Computed values

Within r2SCAN, ZnNi2O4 (I4_1/a) is found to have a magnetisation of 0.34 T.

spinel LiV2O4 was studied in r2SCAN, where its magnetisation equals 0.51 T and its spin polarisation at Fermi level equals 99 %.